First-principles data

Calculations on CaBi(BO₃)₂ (R3̄) (at T = 300 K) with r2SCAN yield a lattice component of thermal conductivity (κ_l) of 3.7 W/(m·K), a lattice thermal conductivity without isotope scattering of 3.8 W/(m·K), a lattice thermal conductivity at a crystallite size of 100 nm of 2.8 W/(m·K), a lattice component of thermal diffusivity of 1.6 mm²/s, a C_V of 2.30 MJ/(m³ K) and an anharmonic linewidth/frequency (heat-capacity-weighted, %) of 2.2.
Calculations on BaNd₂Sc₂O₇ (P4₂/mnm) with r2SCAN yield a Ba-projected ⟨ω_ph⟩ of 101 cm⁻¹, a Nd-projected ⟨ω_ph⟩ of 141 cm⁻¹, a Sc-projected ⟨ω_ph⟩ of 306 cm⁻¹ and an O-projected ⟨ω_ph⟩ of 374 cm⁻¹.